Simulation summary

With HSE06, we obtain for Ge on Al's site next to Zn on Al's site in α-Al2O3 in R-3c (charge +1, spin 1/2, about C1 symmetry, nucleus: O with 3 Al at 1.85 to 1.95 Å and 1 Zn at 1.93 Å, 2.7 Å from the atom with the most spin) a local p-channel spin population (PAW-sphere projection) of 0.136 electrons.

With HSE06, we obtain for a Be–P defect pair (Be_Ga–P_N) in GaN (gallium nitride) (charge 0, spin 1/2, about Cs symmetry, nucleus: Be with 3 N at 1.73 to 1.74 Å and 1 P at 2.25 Å, part of the defect, 2.25 Å from the atom with the most spin) a local p-channel spin population (PAW-sphere projection) of 0.019 electrons.

Calculations on a C–La defect pair (C_O–La_Hf) in polar orthorhombic hafnium oxide in Pca2_1, No. 29 (charge 0, spin 1/2, on the O site with 4 Hf at a mean 2.18 Å, about C1 symmetry, nucleus: O with 3 Hf at 2.01 to 2.22 Å, 2.81 Å from the atom with the most spin) with HSE06 (remark: the electron may be partly the host's own) yield a local p-channel spin population (PAW-sphere projection) of 0.017 electrons.

Calculations on a Ti–O defect pair (Ti_Zr–O_i) in monoclinic zirconia (charge -1, spin 1/2, about C1 symmetry, nucleus: O with 2 O at 2.04 to 2.34 Å and 3 Zr at 2.13 to 2.32 Å, part of the defect and with the most spin) with HSE06 (remark: this charge is never the stable one) yield a local p-channel spin population (PAW-sphere projection) of 0.508 electrons.

With HSE06, we obtain for a Ca–Li defect pair (Ca_Ga–Li_Ga) in beta-gallium oxide (charge -2, spin 1/2, on the Ga site with 4 O at a mean 1.84 Å and the Ga site with 6 O at a mean 2.00 Å, about C1 symmetry, nucleus: O with 3 Ga at 1.84 to 1.96 Å, 2.76 Å from the atom with the most spin) a local p-channel spin population (PAW-sphere projection) of 0.015 electrons.

With HSE06, we obtain for Ag at the Ge position (Ag_Ge) in rutile germanium dioxide in P4_2/mnm, No. 136 (charge 0, spin 1/2, about D2h symmetry, nucleus: O with 3 Ge at 1.86 to 1.89 Å, 4.38 Å from the atom with the most spin, mean of 2 alike) a local p-channel spin population (PAW-sphere projection) of 0.019 electrons.

With HSE06, we obtain for an Ag–Mg defect pair (Ag_Zn–Mg_Zn) in ZnO (zinc oxide) (charge +1, spin 1, about C1 symmetry, nucleus: O with 3 Zn at 1.96 to 2.01 Å and 1 Ag at 2.08 Å, 2.08 Å from the atom with the most spin) a local p-channel spin population (PAW-sphere projection) of 0.184 electrons.

With HSE06, we obtain for a Ca–Li defect pair (Ca_Al–Li_Al) in AlN (aluminum nitride) (charge 0, spin 1/2, about C1 symmetry, nucleus: N with 4 Al at 1.88 to 1.90 Å, 3.49 Å from the atom with the most spin) a local p-channel spin population (PAW-sphere projection) of 0.019 electrons.